Computed values

We ran rev-vdW-DF2 on SrPd5 (P6/mmm) (on the lattice of SrAg5) and found that its near-Fermi-level density of states (DOS, window half-width ≈ 0.2 eV) is 1.178 states/eV per atom. When AgAl (R-3m) is calculated with PBEsol, the K_0 is 104 GPa. We ran r2SCAN+rVV10 on AlN3ScY (P3m1) and found that its ΔE_f is -1.8 eV atom⁻¹. Experiment gives InP (F-43m) an electron mass of 0.08 m_e (cubic). When zinc blende indium(III) phosphide is calculated with PBE+D3, the CBM effective mass is 0.05 mₑ.